{"compound": "Au3Ca3PSb2", "space_group": "P-6, no. 174", "method": "DFT (PBEsol)", "DOS within ~0.4 eV of EF [states/eV per atom]": 0.140}
{"compound": "IrCuAl2", "space_group": "P63mc", "method": "revPBE", "DOS within ~0.2 eV of EF [states/eV per atom]": 0.405}
{"compound": "Ge2SiC", "space_group": "Pmn21, no. 31", "system": "neutral C vacancy defect, 32-site supercell", "method": "DFT (PBEsol)", "average nearest-neighbor outward relaxation at the defect site [Å]": -0.176, "maximum displacement of a host atom from its unrelaxed position [Å]": 0.323}
{"compound": "(11-20) ordered InP0.5Sb0.5 surface", "space_group": "R-3m, no. 166", "system": "t_film = 4.0 Å", "method": "MACE-MPA-0 (machine-learned potential)", "surface energy per unit area [J/m²]": 0.30}
{"compound": "SiRu", "space_group": "P4/mmm, no. 123", "system": "(001) biaxial strain, ε∥ = -0.8%", "method": "DFT (PBE)", "DOS within ~0.4 eV of EF [states/eV per atom]": 0.142}
{"compound": "CdCl2-type nickelous iodide", "system": "nanosheet, 4-layer", "method": "PBE+D3(BJ)", "remark": "not the ground state", "cleavage energy [J/m²]": 0.29}
{"compound": "niobium(III) nitride", "system": "(10-10)-oriented slab, around 8 angstroms thick, outermost niobium swapped out for molybdenum", "method": "DFT (PBE)", "computed energy gap [eV]": 0.00}
{"compound": "TaBiS2Se2", "space_group": "Cm, no. 8", "method": "DFT-LDA", "DOS within ~0.2 eV of EF [states/eV per atom]": 0.273}